Compound, Space group, System, Theory, Remark, Result
HfMoB4, #191, -, TM, -, formation energy -0.74 eV/atom
BiCuO2, #194, -, PET-OMAD-S (machine-learned potential), -, bulk modulus 103 GPa
InGa5NPAs4, #25, -, r2SCAN, -, theoretical smallest direct gap 0.240 eV
Tl4SbBi3, #215, on the lattice of In4SbBi3, PET-OMAD-S (machine-learned potential), without LO-TO splitting, highest zone-center phonon frequency 147 cm-1
SrMgAsO4F, #15, -, SevenNet-l3i5 (machine-learned potential), without LO-TO splitting, highest zone-center phonon frequency 794 cm-1
Li4Sr3SnGeN6, #8, -, r2SCAN, doubtful, hole mass (harmonic mean over directions) 1.438 m_e
Mo6RuNi, #200, -, MACE-MPA-0 (machine-learned potential), -, volume 14.8 Å³/atom
Nb2MoAl, #131, -, LDA, -, density of states within about 0.2 eV of the Fermi level 1.137 states/eV per atom